Calculated properties

1. ordered ScTiGe<sub>0.5</sub>Si<sub>0.5</sub> [P4mm]: r2SCAN plasma frequency 2.24 eV, rms Fermi velocity 2.93 ×10⁵ m/s, resistivity times mean free path 30.8 ×10⁻¹⁶ Ω m², lowest plasma frequency 0.42 eV, highest plasma frequency 2.73 eV, resistivity times mean free path along best axis 20.9 ×10⁻¹⁶ Ω m²
2. ErTl3 [Pm-3m]: r2SCAN plasma frequency 6.74 eV, rms Fermi velocity 9.88 ×10⁵ m/s, resistivity times mean free path 11.5 ×10⁻¹⁶ Ω m²